{"compound": "L10 NbIr", "method": "LAK", "remark": "not checked against measurements; the lattice has imaginary phonons at 295 K in one or more functionals", "specific Sharvin conductance, (001) plane [×10¹⁵ S/m²]": 1.09, "specific Sharvin conductance, (100) plane [×10¹⁵ S/m²]": 1.17, "specific Sharvin conductance, (110) plane [×10¹⁵ S/m²]": 1.31, "specific Sharvin conductance, (101) plane [×10¹⁵ S/m²]": 1.26, "specific Sharvin conductance, (111) plane [×10¹⁵ S/m²]": 1.31, "mean ballistic G/A, averaged over all planes [×10¹⁵ S/m²]": 1.26}
{"compound": "gaseous Cu(NMe2)2", "system": "name: bis(dimethylamido)copper", "method": "ωB97X-D3(BJ)", "zero point energy (ZPE) [eV]": 4.451}
{"compound": "bare (0001) face of ruthenium", "system": "reaction [C5H9O2]* + Ru(EtCp)2 → EtCp* + [C5H9O2]Ru(EtCp)* (Ru(EtCp)2 = bis(ethylcyclopentadienyl)ruthenium) at a full inhibitor layer of pivalic acid (bound by tBuCOOH → C5H9O2* + ½ H2; 3.8 per nm²), 1.57 nm² periodic slab, gas held at 10 Pa", "method": "transition-state theory on r2SCAN+rVV10", "remark": "not checked against measurements; from a constrained structure, not a true saddle; with estimated vibrations", "log₁₀ of the Arrhenius prefactor for the surface reaction starting from the adsorbed state, in s⁻¹, at 250 °C": 12.8, "common logarithm of the forward reaction rate coefficient (per second, from the adsorbed state) at 250 °C": -34.7}
{"compound": "RP-phase Sr4Ti3O10 co-doped with 2 La at the Sr site and 2 Al at the Ti site per 2 f.u.", "system": "lowest arrangement found, stress-free, space group P1, the ideal Ruddlesden-Popper cell's axes a ≤ b", "method": "PBEsol", "remark": "the same calculation in PBEsol on the r2SCAN+rVV10 structure missed its lab check", "electronic contribution to the permittivity along a": 5.19, "high-frequency relative permittivity ε_∞ in the b direction": 5.19, "high-frequency relative permittivity parallel to the c axis": 4.99}
{"compound": "HN(CH3)2* → N(CH3)2* + H* on Ni/Si-terminated NiSi(111)", "method": "harmonic transition-state theory on RPBE//rev-vdW-DF2", "log10 of the forward rate constant in s⁻¹ at 200 °C": 5.9, "log10 of the forward rate constant in s⁻¹ at 300 °C": 7.1, "log10 of the forward rate constant in s⁻¹ at 400 °C": 8.0, "log10 of the backward rate constant in site⁻¹ s⁻¹ at 300 °C and unit coverages": 1.9, "log10 of the reaction probability per gas-surface collision at 300 °C": -4.6}
{"compound": "interstitial H near the interface of amorphous HfO2 on monolayer WSe2", "system": "0.4 Å into the monolayer WSe2 from interface 1, bonded to 1 O at charge +1, bonded to 1 Hf at charge -1", "method": "r2SCAN+rVV10", "remark": "one site in one model; its depth differs with its charge; the same calculation in HSE06 missed its lab check", "CTL (+1/-1) referenced to the VBM of single-layer WSe2 [eV]": 0.96}
{"compound": "electron-induced heterolytic cleavage of gas-phase BiI into the Bi cation and the I anion", "method": "PBE0-D3(BJ)//ωB97X-D3(BJ)", "remark": "not checked against measurements; an atom's spin-orbit lowering may be too small", "thermodynamic threshold (T = 0 K) [eV]": 6.62}
{"compound": "clean Si(001)-(2×1)", "system": "reaction Ga(C2H5)3(g) → Ga(C2H5)2* + C2H5* (dissociative adsorption; the two halves go to facing atoms of two dimer rows) at whichever two nearby dimer atoms give the lowest path (bare Si and bare Si), in-plane supercell area 2.36 nm²", "method": "RPBE//r2SCAN+rVV10", "remark": "not checked against measurements", "reactant adsorption energy (negative if bound) [eV]": 0.08, "reaction energy for the lowest-energy site found, from separated reactants to product [eV]": -1.75}
{"compound": "aqueous cleavage of the Si-O bond of Si(CH2NH2)(OH)2-OSiH3 (a cluster model of a low-k film or a silane's monolayer) by OH⁻", "system": "3 additional explicit H₂O, etchant at 1 mol L⁻¹, associative reaction path", "method": "ωB97M-V/SMD//B3LYP-D4", "remark": "this method missed its lab check", "E_elec(RC) rel. to isolated reactants [kJ/mol]": -98.4, "ΔE_elec of TS1 (Si–O formation, H transfer) vs. separated reactants [kJ/mol]": -43.3, "relative electronic energy of the adduct intermediate (separated reactants set to zero) [kJ/mol]": -87.8, "electronic energy of TS2 (Si-O bond cleavage) relative to the separated reactants [kJ/mol]": -63.7, "ΔE_elec of the product complex vs. separated reactants [kJ/mol]": -104.4}
{"compound": "product complex of the gas-phase protolysis Ru(C2H5)Cp(CO)2 + CH3OH → Ru(C2H5)(CH3O)(CO)2 + CpH", "system": "singlet spin state", "method": "ωB97M-V//ωB97X-D3(BJ)", "remark": "not checked against measurements", "enthalpy at 298 K with respect to the infinitely separated reactants [kJ/mol]": 105.4}
{"compound": "Si-O bond breaking by liquid water in a cluster model of HSQ (SiH2(OSiH3)-OSiH3)", "system": "associative reaction in pure water with 3 more waters included explicitly", "method": "ωB97M-V/C-PCM//B3LYP-D4", "remark": "this method missed its lab check", "ΔG‡(25 °C, largest rise from reactants or any earlier minimum) [kJ/mol]": 83.5, "log10 of the per-bond transition state theory rate in s⁻¹ at 25 °C in pure H2O": -1.8}
{"compound": "RP-phase Sr2TiO4", "system": "(001) film coherently strained by -1% in plane, I4/mmm, undistorted RP cell frame with a ≤ b", "method": "PBEsol", "remark": "the same calculation in PBEsol on the r2SCAN+rVV10 structure missed its lab check", "electronic contribution to the permittivity along a": 5.16, "high-frequency relative permittivity ε_∞ in the b direction": 5.16, "high-frequency relative permittivity parallel to the c axis": 4.81}
{"compound": "AlN(0001) with 3/4 ML NH2 and 1/4 ML NH3 on the top-layer Al atoms", "system": "reaction N-H* + Ru(PhEt)(Et-chd) → N-Ru(PhEt)(Et-chd·H)* (Ru(PhEt)(Et-chd) = (1-ethyl-1,4-cyclohexadiene)(ethylbenzene)ruthenium), 1.00 nm² periodic slab, gas held at 10 Pa", "method": "transition-state theory on HSE06-D3(BJ)//r2SCAN+rVV10", "remark": "r2SCAN+rVV10 missed its lab check on sticking probabilities; a lower path may exist; crowded by its periodic images; includes a surface proton's move; the polar slab has an unscreened field; the product can fall back, so it assumes a further step that takes 1 s; with estimated vibrations", "log10 of the site-normalized net reaction rate in s⁻¹ at 150 °C, with competing channels neglected": -37.3, "log10 of the site-normalized net reaction rate in s⁻¹ at 250 °C, with competing channels neglected": -33.5, "log10 of the site-normalized net reaction rate in s⁻¹ at 350 °C, with competing channels neglected": -30.8, "log10 of the site-normalized net reaction rate in s⁻¹ at 450 °C, with competing channels neglected": -28.8}
{"compound": "orthorhombic (Pca2_1) Hf0.5Zr0.5O2(111) ferroelectric capacitor with Ru(0001) electrodes at zero bias", "system": "6 cation planes thick, ordered alloy, hcp Ru strained to fit the film, abrupt single-domain model, polarization counted from cubic fluorite, with 1/2 O removed for each outermost cation at its top interface, polarized away from the top interface, at the interface that the polarization points away from", "method": "r2SCAN+rVV10", "remark": "not checked against measurements", "number of contacts from film Hf to electrode Ru, normalized by interface area [per nm²]": 17.7, "closest Hf(film)···Ru(electrode) contact [Å]": 2.80, "average Hf(film)–Ru(electrode) contact distance [Å]": 3.27}
{"compound": "amorphous indium gallium zinc oxide with an atomic ratio of In:Ga:Zn = 1:1:4", "system": "O atom (of a hydroxyl; neighbours Ga at 1.90 Å (which has 4 O), Zn at 2.04 Å (4 O); H at 0.981 Å; 0.98 Å from the defect) at interstitial H (charge +1; as a hydroxyl; nearest metals Ga at 2.4 Å, Zn at 2.6 Å, In at 2.6 Å, Ga at 3.1 Å and Ga at 3.5 Å)", "method": "LAK with a full core hole on r2SCAN geometries", "remark": "such values missed their lab check; a learned potential made the glass", "change in oxygen K-edge X-ray absorption onset energy from that of the same atom without the defect [eV]": 2.13, "O K-edge NEXAFS centroid shift referenced to the same atom without the defect [eV]": 0.90}
{"compound": "adsorbed AlH(CH3)Cl on Al/Ni-terminated NiAl(110)", "method": "r2SCAN+rVV10//rev-vdW-DF2", "remark": "the same calculation in rev-vdW-DF2 missed its lab check on binding energies", "Gibbs free energy change on adsorption (harmonic) at 200 °C and 10 Pa [eV]": -0.95, "Gibbs free energy change on adsorption (harmonic) at 300 °C and 10 Pa [eV]": -0.68, "Gibbs free energy change on adsorption (harmonic) at 400 °C and 10 Pa [eV]": -0.42}